DFT results

compound	symmetry	method	Debye temperature from elastic constants [K]
CdLi2SiSe4	I-4, tetragonal	DFT (PBEsol)	213.2
KMg4Sb3	R-3m	optB88-vdW	252.2
Cu2HgSiS2Se2	Fmm2, orthorhombic	DFT (r2SCAN)	263.1
In2YKBr6	R3, rhombohedral	DFT (PBEsol)	90.79
PdWHf2	P4/mmm, tetragonal	hybrid DFT (HSE06)	257.0
Bi2Au3K2Cs	R-3m, rhombohedral	DFT (PBEsol)	123.0
SnZnCl6	R-3, rhombohedral	DFT (LDA)	291.8
AgGaSn2	P4/mmm	optPBE-vdW	139.3
In2RbCsI6	Cm, monoclinic	DFT (PBEsol)	60.08
BiIn2LaS4	P2/m, monoclinic	PET-OMat-S (machine-learned potential)	204.1
NbTaN2	Pmm2, orthorhombic	DFT (PBEsol)	702.1
GaIn2Sb3	Cmc2_1, orthorhombic	DFT (PBEsol)	207.7